{"compound": "FrNa5P2", "space_group": "Immm, #71", "method": "HSE06 hybrid DFT", "calculated least direct gap [eV]": 0.50, "calculated band gap with spin-orbit coupling [eV]": 0.49, "calculated least direct gap with spin-orbit coupling [eV]": 0.49}
{"compound": "triiron tetraselenide", "space_group": "I4_1, #80", "method": "r2SCAN meta-GGA", "calculated least direct gap [eV]": 0.44}
{"compound": "Cu3TaTe3S", "space_group": "R3m, #160", "method": "HSE06 hybrid DFT", "calculated least direct gap [eV]": 2.40, "calculated band gap with spin-orbit coupling [eV]": 1.60, "calculated least direct gap with spin-orbit coupling [eV]": 2.35}
{"compound": "K2MnInCl6", "space_group": "P-1, #2", "method": "HSE06 hybrid DFT", "calculated least direct gap [eV]": 2.53}
{"compound": "C5H6ClN3O2", "space_group": "P-1, #2", "method": "HSE06 hybrid DFT", "calculated least direct gap [eV]": 3.19, "calculated band gap with spin-orbit coupling [eV]": 3.19}
{"compound": "ZnCrO4", "space_group": "Cmcm", "method": "HSE06 hybrid DFT", "calculated least direct gap [eV]": 3.38, "calculated band gap with spin-orbit coupling [eV]": 3.37}
{"compound": "Ca4SbAsO", "space_group": "I4mm, #107", "method": "HSE06 hybrid DFT", "calculated least direct gap [eV]": 2.05, "calculated band gap with spin-orbit coupling [eV]": 1.67, "calculated least direct gap with spin-orbit coupling [eV]": 1.89}
{"compound": "Ba3Er2O5Cl2", "space_group": "I4/mmm, #139", "method": "HSE06 hybrid DFT", "remark": "4f levels left out", "calculated least direct gap [eV]": 5.22}
{"compound": "C9H12O3S", "space_group": "P2_1, #4", "method": "HSE06 hybrid DFT", "calculated least direct gap [eV]": 4.77, "calculated band gap with spin-orbit coupling [eV]": 4.68}
{"compound": "C21H28Cl6O3", "space_group": "P1, #1", "method": "HSE06 hybrid DFT", "calculated least direct gap [eV]": 3.95, "calculated band gap with spin-orbit coupling [eV]": 3.94}
{"compound": "Mg2Ti3O8", "space_group": "C2/m, #12", "method": "HSE06 hybrid DFT", "calculated least direct gap [eV]": 4.23, "calculated band gap with spin-orbit coupling [eV]": 4.11}
{"compound": "In3NpCl7", "space_group": "Cm, #8", "method": "r²SCAN+U", "calculated least direct gap [eV]": 0.97, "calculated band gap with spin-orbit coupling [eV]": 0.93}
{"compound": "CaCoHf2N4", "space_group": "Cmcm", "method": "HSE06 hybrid DFT", "calculated least direct gap [eV]": 1.36, "calculated band gap with spin-orbit coupling [eV]": 1.02}
{"compound": "rubidium hydrogen sulphate", "space_group": "P2_1/c, #14", "method": "HSE06 hybrid DFT", "calculated least direct gap [eV]": 7.39, "calculated band gap with spin-orbit coupling [eV]": 7.39}
{"compound": "SrGaF5", "space_group": "P212121", "method": "r2SCAN meta-GGA", "calculated least direct gap [eV]": 6.94}
{"compound": "germanous chloride", "space_group": "C2/c, #15", "method": "HSE06 hybrid DFT", "calculated least direct gap [eV]": 2.96, "calculated band gap with spin-orbit coupling [eV]": 2.95}